compound	case	theory	remark	result
amorphous mixed oxide of indium, gallium and zinc in the atomic proportions 2:3:1	O atom (bonded to 2 In and 2 Ga; to 1 In and 2 Ga without the defect; 3.34 Å from the defect) at an O vacancy holding one H (charge +1; as H on metal; the missing O was bonded to 1 In and 2 Ga; nearest metals Ga at 1.8 Å, In at 1.9 Å, Ga at 2.8 Å, Ga at 3.3 Å and Ga at 3.4 Å)	r2SCAN	such values missed their lab check; a learned potential made the glass	C_Q (e²qQ/h) of ¹⁷O -2.34 MHz; quadrupole asymmetry parameter η 0.80
a-In-Ga-O (cation ratio In:Ga = 3:1)	O atom (bonded to 3 In; 3.42 Å from the defect) at interstitial H (charge -1; as a hydroxyl; nearest metals Ga at 2.7 Å, Ga at 2.7 Å, In at 2.8 Å, In at 2.8 Å and Ga at 3.2 Å)	HSE06 on r²SCAN geometries	such values missed their lab check; a learned potential made the glass; metals trap two of the electrons, and in HSE06 such forms are almost never as stable as charge +1; includes a lasting rearrangement of the glass	C_Q (e²qQ/h) of ¹⁷O 4.56 MHz